When SnPbSeTe in P4/mmm is calculated with DFT (PBEsol) (remark: doubtful: it includes the strain energy of another functional's geometry), the formation energy per atom is -0.35 eV per atom.
When a sheet of TaSe2 is calculated with DFT (PBE), the electronic density of states near the Fermi level (within about 0.2 eV) is 0.801 states/eV per atom.
We ran DFT (r2SCAN) on Be2YNbSiGe in P3m1, trigonal (1/1 SL) and found that its electronic density of states near the Fermi level (within about 0.4 eV) is 0.225 states/eV per atom.
When Cd2PCl in P3m1, trigonal is calculated with PET-MAD-S 1.6 (machine-learned potential), the bulk elastic modulus is 33 GPa.
When LaLuTa2O8 in C2, monoclinic (1/1 SL) is calculated with DFT (PBE) (remark: doubtful), the m_e* is 1.54 m₀.
When Y2AlN3 in P-3m1, trigonal is calculated with HSE06@PBE, the theoretical electronic band gap is 1.60 eV.
We ran SevenNet-0 (machine-learned potential) on CuNiInSb in Pm, monoclinic (1/1 SL) and found that its shear modulus (VRH average) is 11.55 GPa, its E_VRH is 33.23 GPa and its highest zone-center phonon frequency of the computed cell is 204.3 cm-1.
When epsilon-Co3N is calculated with DFT (PBEsol), the V/N is 9.2 Å³/atom.
When α-Hf is calculated with DFT (PBEsol), the electronic density of states near the Fermi level (within about 0.4 eV) is 0.883 states/eV per atom, the intraband plasma frequency ω_p (isotropic average) is 4.255 eV, the ħω_p,ab is 4.172 eV, the c-axis Drude plasma frequency is 4.418 eV, the direction-averaged ρλ is 13.59 10⁻¹⁶ Ω m² and the basal-plane ρλ is 15.12 10⁻¹⁶ Ω m².
We ran BLYP on Zn2AlInP2S2 in R3m, rhombohedral (2/2 SL) and found that its hole effective mass (harmonic mean over directions) is 0.293 m₀.
We ran DFT (PBE) on ordered Mo0.5W0.5O3 in P4mm, tetragonal (1/1 SL) and found that its formation energy per atom is -2.04 eV per atom.
We ran r2SCAN+rVV10 on an atomically thin sheet of PtSSe (bilayer, one layer rotated by 180°, Se directly above S) and found that its theoretical minimum direct band gap is 1.237 eV.
We ran DFT (PBEsol) on Ta2ZrNbSi3Ge in Pm, monoclinic (1/1 SL) and found that its formation energy per atom is -0.39 eV per atom.
We ran DFT-LDA on a sheet of Sb2Te3 and found that its theoretical electronic band gap is 0.70 eV.
We ran PET-OMAD-S (machine-learned potential) on ordered AlSb0.5As0.5 in P-4m2, tetragonal (3/3 SL) and found that its shear modulus (VRH average) is 30.61 GPa and its E_VRH is 78.09 GPa.
We ran DFT-LDA on Ag2AlInTe4 in I-4, tetragonal (1/1 SL) and found that its m_e* is 0.06 m₀.